Calculated properties

Q: What does PBEsol + Boltzmann transport with a constant relaxation time give for B2 CaCd (relaxed using the r2SCAN functional) (remark: the same calculation in r2SCAN missed its lab check on Hall coefficients for a constant mean free path)?
A: The ordinary R_H (295 K, B → 0) is 0.182 ×10⁻¹⁰ m³/C.